Simulation summary

Crystal	Symmetry	Case	Functional	Remark	Result
cubic spinel zinc gallate	-	tungsten substitutional on zinc (W$_\text{Zn}$), 1 in 4	DFT-r2SCAN	doubtful: the moment doesn't fit the electron count, so bands are partly filled on this k-mesh	calculated widest gap near the Fermi level 2.708 eV; calculated gap between filled and empty levels 0.000 eV
MnGa2O4	I-4	Fe substituting for Mn, 1 in 5	DFT-HSE06	doubtful	calculated widest gap near the Fermi level 1.616 eV
Hg3SSe2	Cm	Cd substituting for Hg (next to 1 S and 3 Se), 1 in 18	PBE0-1/3	-	calculated widest gap near the Fermi level 1.263 eV; calculated gap between filled and empty levels 1.263 eV
GeBi4STe6	P-3m1	Sn substituting for Bi (next to 6 Te), 1 in 12	DFT-r2SCAN	-	calculated widest gap near the Fermi level 0.436 eV; calculated gap between filled and empty levels 0.000 eV